First-principles data

Si₂TeO₃ (space group C2) was studied in MACE-MPA-0 (machine-learned potential), where its G_Hill equals 26.18 GPa, its VRH Young's modulus equals 62.29 GPa, its Hill-averaged Poisson ratio equals 0.190, its longitudinal sound velocity vl (polycrystalline) equals 4.503 km s⁻¹, its shear sound speed (polycrystalline) equals 2.787 km s⁻¹ and its Debye temperature (elastic) equals 342.7 K.
Within PBE, Zr₃NbO₈ (space group I4/mmm) is found to have a G_Hill of 99.35 GPa, a VRH Young's modulus of 262.1 GPa, an elastic modulus C11 of 493.6 GPa, an elastic modulus C12 of 118.0 GPa, an elastic modulus C13 of 114.0 GPa and an elastic modulus C33 of 495.8 GPa.
Experiment gives AlN (P63mc) a shear modulus of 137 GPa (ceramic, 298 K), a Young's modulus of 300 GPa (ceramic, 95% purity, zero open porosity), a Poisson's ratio of 0.24 (ceramic) and a longitudinal speed of sound of 10400 m/s, or 10.4 km/s (single crystal, thickness extensional mode). AlN (space group Fm-3m) was studied in AM05, where its G_Hill equals 229.2 GPa, its VRH Young's modulus equals 533.1 GPa, its relative energy vs. the wurtzite polymorph equals 94.93 meV/atom, its Hill-averaged Poisson ratio equals 0.163 and its longitudinal sound velocity vl (polycrystalline) equals 11.75 km s⁻¹.
Within GFN1-xTB (tight binding), SiGe (space group P6̄m2) is found to have a G_Hill of 38.19 GPa, a VRH Young's modulus of 98.57 GPa, an elastic modulus C11 of 134.6 GPa, an elastic modulus C12 of 57.80 GPa and an elastic modulus C13 of 43.30 GPa.
Within PET-OMat-S (machine-learned potential), TaNb4P5 (space group P-6m2) is found to have a G_Hill of 117.7 GPa, a VRH Young's modulus of 291.7 GPa, an elastic modulus C11 of 270.1 GPa, an elastic modulus C12 of 119.8 GPa, an elastic modulus C13 of 125.5 GPa and an elastic modulus C33 of 436.8 GPa.
Within CHGNet 0.3.0 (machine-learned potential), rocksalt magnesium selenide is found to have a G_Hill of 11.07 GPa, a VRH Young's modulus of 31.34 GPa, an elastic modulus C11 of 126.6 GPa, an elastic modulus C12 of 28.63 GPa, an elastic modulus C44 of 1.14 GPa and a Hill-averaged Poisson ratio of 0.415.
Within PET-OMat-S (machine-learned potential), Pb3SeTe2 (space group P-6m2) is found to have a G_Hill of 13.90 GPa, a VRH Young's modulus of 37.36 GPa, an elastic modulus C11 of 50.50 GPa, an elastic modulus C12 of 32.70 GPa, an elastic modulus C13 of 31.91 GPa and an elastic modulus C33 of 66.82 GPa.
rocksalt lanthanum monotelluride (space group Fm3̄m) was studied in PET-OMAD-S (machine-learned potential), where its G_Hill equals 14.77 GPa, its VRH Young's modulus equals 41.69 GPa, its elastic modulus C11 equals 164.4 GPa, its elastic modulus C12 equals 35.54 GPa and its elastic modulus C44 equals 1.69 GPa.
Co₂Br₃I (space group P6̄m2) was studied in SevenNet-0 (machine-learned potential), where its G_Hill equals 8.64 GPa, its VRH Young's modulus equals 23.68 GPa, its elastic modulus C11 equals 33.79 GPa, its elastic modulus C12 equals 31.47 GPa, its elastic modulus C13 equals 15.97 GPa and its elastic modulus C33 equals 89.09 GPa.
Mg3ZnO4 (space group Pm-3m) was studied in PET-OMat-S+D3(BJ) (machine-learned potential), where its G_Hill equals 113.1 GPa, its VRH Young's modulus equals 278.1 GPa, its relative energy vs. the R3̄m polymorph equals -3.09 meV/atom, its Hill-averaged Poisson ratio equals 0.229, its longitudinal sound velocity vl (polycrystalline) equals 8.538 km s⁻¹ and its shear sound speed (polycrystalline) equals 5.060 km s⁻¹.
GaScN₂ (space group P3m1) (cell parameters taken from ScAlN₂) was studied in PBE, where its G_Hill equals 55.82 GPa, its VRH Young's modulus equals 151.5 GPa, its elastic modulus C11 equals 276.9 GPa, its elastic modulus C12 equals 141.5 GPa and its elastic modulus C13 equals 139.8 GPa.
Bi₃InSc₂ (space group P6̄m2) was studied in PET-OMat-S (machine-learned potential), where its G_Hill equals 3.62 GPa, its VRH Young's modulus equals 10.58 GPa, its elastic modulus C11 equals 48.79 GPa, its elastic modulus C12 equals 38.04 GPa, its elastic modulus C13 equals 38.84 GPa and its elastic modulus C33 equals 61.40 GPa.